compound & space group & system & functional & adsorption energy of whole N2 in r2SCAN [eV] \\
\hline
Ir₄Ge₅(112) surface & No. 116 & - & DFT (r2SCAN) & -0.95 \\
Y₁₁Ge₁₀(101) surface & No. 139 & - & DFT (r2SCAN) & -1.98 \\
Hf₄O(041) surface & No. 64 & - & DFT (r2SCAN) & -3.92 \\
Ca4Ge2O & P21/m & (010) surface & DFT (r2SCAN) & -0.93 \\
Nb₃Mo₇(31-2) surface & No. 12 & - & DFT (r2SCAN) & -2.30 \\
HfZn(110) surface & No. 221 & - & DFT (r2SCAN) & -1.66 \\
Ca₄Ga₃Ge(001) surface & No. 25 & - & DFT (r2SCAN) & -0.22 \\
BaAg₂Sn₂(103) surface & No. 139 & - & DFT (r2SCAN) & -0.17 \\
Na₂AgIn₃(100) surface & No. 25 & - & DFT (r2SCAN) & -0.13 \\
Mo₃FeB₃(130) surface & No. 63 & - & DFT (r2SCAN) & -1.17 \\
Os5ZnSi4 & P4/mmm & (001) surface & DFT (r2SCAN) & -1.23 \\
CaCu₄Ga₂(112) surface & No. 139 & - & DFT (r2SCAN) & -0.27 \\